Calculated properties

We ran DFT-r2SCAN on the neutral oxygen vacancy (6-fold site) in H3 K1 O2 (P2₁/c, #14) (24 atoms per supercell, pure elements as reference) and found that its defect formation energy is 3.9 eV.
We ran DFT-r2SCAN on Au2 Cs1 P1 (Cmcm, #63) (remark: doubtful) and found that its mean electron mass is 0.23 electron masses.
When the (110) face of Hf1 Ru1 Sb1 (F4̄3m, #216) (d_slab = 13.2 Å) is calculated with DFT-HSE06 (remark: doubtful: it includes the strain energy of another functional's geometry), the surface energy is 1.5 J/m².
We ran SCAN on Pt2Pd8MgInGe2 (I4/mmm) and found that its density of states within about 0.4 eV of the Fermi level is 0.625 states/eV per atom.
When Pb substituting for Sn (site 1 of 2) in Mg2Sn5 (P4/mbm) (5% Pb) is calculated with DFT-r2SCAN (remark: doubtful: the cells may differ in a second way, such as a distortion that only some of them made, so their differences needn't come from the stated change), the mean distance from the doped site to its 10 nearest neighbours is 3.226 Å.
We ran sX-LDA on a thin (100)-oriented layer of Al2 As1 In1 P2 (approximately 8 Å thick, indexed in the unit cell of the ordered structure) and found that its computed smallest direct gap is 2.042 eV.
We ran r2SCAN+rVV10 on a silver dopant on a molybdenum site in α-MoO₃ (Pnma, #62) (x_Ag = 25%) (remark: doubtful: the moment doesn't fit the electron count, so bands are partly filled on this k-mesh) and found that its net spin moment of the cell is 2.837 μB and its largest spin moment on one atom is 0.971 μB.
When the neutral fluorine vacancy (2-fold site) in layered perovskite K₂ZnF₄ (35 atoms per supercell, pure elements as reference) is calculated with DFT-PBEsol, the defect formation energy is 5.7 eV.
When a fluorine dopant on an oxygen site (site 3 of 3) in Fe1 K1 O6 Ti2 (C2/c, #15) (1/24 substitution) is calculated with LDA+U (remark: not the ground state), the net spin moment of the cell is 19 μB and the largest spin moment on one atom is 4.085 μB.
When the neutral titanium vacancy (next to 4 Mn, 8 Rh and 2 Ti) in Mn1 Rh4 Ti3 (P4/mmm, #123) (32 atoms per supercell, pure elements as reference) is calculated with DFT-r2SCAN (remark: not the ground state; doubtful: it includes the strain energy of another functional's geometry), the defect formation energy is 2.2 eV.
We ran DFT-HSE06 on the (100) face of Au1 In1 Ni2 (I4̄m2, #119) (d_slab = 5.7 Å) and found that its computed band gap is 0.0 eV.
We ran DFT-r2SCAN on the (100) face of In4 Sn1 Te5 (I4/mmm, #139) (d_slab = 6.6 Å) and found that its surface energy is 0.3 J/m².